We ran optB88-vdW//rev-vdW-DF2 on Ir(cod) adsorbed on Al/Ir-terminated IrAl(110) (cod: 1,5-cyclooctadiene) (remark: the same calculation in rev-vdW-DF2 missed its lab check) and found that its formation energy (against Ir(s), CH4(g) and H2(g)) is 6.63 eV.